With r²SCAN+rVV10, we obtain for the reaction Si2H6(g) → Si2H5* + H* (dissociative adsorption) at neighbouring atoms of two dimers in one row (bare Ge and bare Ge) on clean Si(001)-2×1 (2.36 nm² cell) (remark: a state with two lone dangling bonds may have a lower, spin-polarized form) a zero-point correction to the reaction energy (from the separated reactants to the product) of 0.02 eV. Calculations on the reaction C2H4(g) → C2H4* (addition to dangling bonds; one C atom bonds to each site) at two neighbouring rebonded atoms at a step's foot (bare Si and bare Si) on clean Si(001)-2×1 with rebonded SB steps (4.73 nm² cell) with r²SCAN+rVV10 (remark: a structure isn't fully relaxed; the steps were kept buckled, though a level form with spins is lower in some methods) yield a zero-point correction to the reaction energy (from the separated reactants to the product) of 0.11 eV. Calculations on the etch step (*N)2SiF2 + HCl(g) → (*N)SiClF2 + *NH (HCl breaking the Si-N back bond; once the site has reacted with 1 HF) on amorphous Si$_3$N$_4$ with F and NH surface densities of 4.3 and 4.3 nm⁻², respectively (Si site with initial bond lengths Si-F 1.58, 1.58 Å and Si-N 1.72, 1.74 Å, breaking the 1.72 Å bond, 1.16 nm² cell) with r²SCAN+rVV10 (remark: its edge-sharing tetrahedra may be unusually reactive; one patch of a glass that a learned potential made; one site of one small amorphous model; the surface is metastable, as it has a lower form) yield a zero-point correction to the reaction energy (from the separated reactants to the product) of 0.15 eV. With r²SCAN+rVV10, we obtain for the etch step *CuCl + *Cl → CuCl2(g) (the Cu is an adatom, and takes Cl from the terrace) on (111) surface of copper carrying 4.6 Cl per nm² on the terrace (0.88 nm² surface cell) (remark: the open-shell product is less sure) a zero-point correction to the reaction energy (to the separated products) of -0.02 eV. Calculations on the etch step HBr(g) → Br (on 3 Ti) + H (on 3 Ti) (HBr breaking its H-Br bond) on bare Ti(0001) (1.19 nm² cell) with r²SCAN+rVV10 (remark: r2SCAN+rVV10's magnetism here may be an artefact) yield a zero-point correction to the reaction energy (from the separated reactants to the product) of 0.05 eV. Calculations on the ligand transfer O* + PCl3 → O-PCl2* + Cl*, which hands Cl to a top Hf atom (originally bonded to 6 O) on bare monoclinic HfO2(-111) (1.31 nm² cell) with r²SCAN+rVV10 (remark: the ligand ends on another atom) yield a zero-point correction to the reaction energy (from the separated reactants to the product) of 0.03 eV. Calculations on the etch step *NiCl + *Cl → NiCl2(g) (the Ni is an adatom, and takes Cl from the terrace) on NiAl(110) with 4.3 Cl per nm² on its terrace (0.92 nm² surface cell) with r²SCAN+rVV10 (remark: the open-shell product is less sure) yield a zero-point correction to the reaction energy (to the separated products) of -0.03 eV. Calculations on the etch step *WO + *F → WOF(g) (the W is an adatom, and takes F from the terrace) on (110) surface of tungsten carrying 3.5 F per nm² on the terrace (1.13 nm² surface cell) with r²SCAN+rVV10 (remark: the open-shell product is less sure) yield a zero-point correction to the reaction energy (to the separated products) of -0.05 eV. With r²SCAN+rVV10, we obtain for the ligand transfer F* + Al(CH3)3 → CH3* + AlF(CH3)2, which hands CH3 to a top Al atom (originally bonded to 3 O and 3 F) on fluorine-passivated α-Al$_2$O$_3$(0001) with 15.3 fluorine atoms per nm² (1.37 nm² surface cell) (remark: a surface atom is also pulled from its site; the product has a lower form) a zero-point correction to the reaction energy (from the separated reactants to the separated products) of -0.01 eV. With r²SCAN+rVV10, we obtain for the ligand transfer F* + AlCl(CH3)2 → Cl* + AlF(CH3)2, which hands Cl to a top Ga atom (originally bonded to 3 F and 2 O; already with 1 Cl in place of as many F) on fluorinated β-phase Ga$_2$O$_3$(010) with 11.6 F per square nanometre (1.37 nm² surface cell) (remark: other bonds change too; the ligand ends on another atom; the surface is metastable, as it has a lower form) a zero-point correction to the reaction energy (from the separated reactants to the separated products) of 0.00 eV. Calculations on the etch step *Ir + *O → IrO(g) (the Ir is an adatom, and takes O from the terrace) on (111) surface of iridium carrying 1.0 O per nm² on the terrace (1.02 nm² surface cell) with r²SCAN+rVV10 (remark: the open-shell product is less sure) yield a zero-point correction to the reaction energy (to the separated products) of -0.03 eV. With r²SCAN+rVV10, we obtain for the reaction Te (adatom) + Si (top layer) → Te (top layer) + Si (adatom) (an adatom's exchange into the top layer) on clean Si(001)-2×1, strained by +3.0% in its plane (2.51 nm² cell) (remark: a bare dimer is flat rather than buckled in some state; on this stretched face a flat dimer may be lower) a zero-point correction to the reaction energy of -0.02 eV.